Computed values

In2GaAlSb3As (P1, No. 1), under biaxial strain of +1% in the (001) plane by r2SCAN meta-GGA => volume per atom 30.5 Å^3/atom
KAgZn3SO3 (Cm, No. 8) by DFT (PBEsol) => Debye temperature ΘD from the average sound velocity 269.0 K
LuDyO4 (Cm, No. 8) by HSE12s => magnetization M 0.83 Bohr magnetons per atom
SrSbH (R3m, No. 160) by PET-OMat-S (machine-learned potential) (remark: without LO-TO splitting) => ω_max(Γ) 1684 1/cm